DFT results

1. AlN(10-10), with one F on each top Al and one H on each top N, after replacing 1.1 N per nm² by 3 F each, in-plane supercell area: 0.93 nm2: HSE06//r²SCAN+rVV10 (remark: a rebuilt layer, which a real surface needn't reach) E_VBM − E_vac for the upper half of the slab -8.76 eV, LUMO level of the upper half of the slab relative to vacuum -3.53 eV